Computed values

Crystal & Symmetry & System & Method & Remark & Result \\
\hline
Cd$_6$SeTe$_5$ & P1, triclinic & I$_{Se}$, 1 out of 4 & SevenNet-0 (machine-learned potential) & - & substitution energy 0.04 eV \\
HgMg$_2$S$_4$Zn & I$\bar{4}$2m, tetragonal & - & WC & - & direction-averaged hole mass m$_h$ (harmonic mean) 0.440 m₀; VRH shear modulus G 19.34 GPa; aggregate Young's modulus Y (VRH) 52.71 GPa; elastic stiffness constant C$_{11}$ 81.52 GPa; elastic stiffness constant C$_{12}$ 58.68 GPa; elastic stiffness constant C$_{13}$ 55.74 GPa \\
CuSn$_2$(100) surface & Pnma, orthorhombic & 5.3 Å thick film & HSEsol & doubtful & near-Fermi-level density of states (DOS, window half-width ≈ 0.2 eV) 0.471 states/eV per atom \\
Cr$_2$Ti & Fd$\bar{3}$m, cubic & Hf$_{Ti}$, 1 out of 8 & optB88-vdW+SOC & - & near-Fermi-level density of states (DOS, window half-width ≈ 0.4 eV) 0.742 states/eV per atom \\
Ca$_3$Pd$_4$Sn$_2$(010) surface & C2/m, monoclinic & 6.8 Å thick film & HISS & doubtful & near-Fermi-level density of states (DOS, window half-width ≈ 0.2 eV) 0.485 states/eV per atom \\
CsBi2F7 & - & (100) film, about 7 Å thick (on the ordered crystal's own axes), with Cl for the outermost F & HSE06 hybrid DFT & - & EA 3.35 eV \\
Ga2PSb & Cm & (010) surface, 4.1 Å film & DFT (PBEsol) & - & EA 3.77 eV \\
pyrite-type N$_2$Si(110) surface & - & 6.3 Å thick film & non-SCC DFTB (tight binding) & - & surface energy -0.54 J m-2 \\
PbSnSe2 & - & neutral Se-on-Pb antisite in a sheet, 36-atom cell & r2SCAN+rVV10 & - & vertical height h between the lowest and highest atoms 6.782 Å; mean radial displacement of the defect's first coordination shell (positive outward) 0.416 Å; displacement d$_{max}$ of the most displaced host atom 0.430 Å \\
GaMg$_4$Rh & I4/mcm, tetragonal & Zn$_{Ga}$, 1 out of 4 & OFR2 & doubtful: it includes the strain energy of another functional's geometry & substitution energy 0.32 eV \\
Mg$_2$O$_4$V & Fd$\bar{3}$m, cubic & - & DFT (PBEsol) & - & bulk modulus B 163 GPa \\
HgSe$_2$Te & C2/m, monoclinic & - & r2SCAN+D3(BJ) & doubtful & conduction-band effective mass 0.24 m₀ \\